## orthorhombic Bi2SO6 in Cmce
GGA-PBEsol results
ΔEf: -1.0 eV atom⁻¹

## monoclinic TaMoW4 in C2/m
GGA-PBEsol results
ΔEf: -0.1 eV atom⁻¹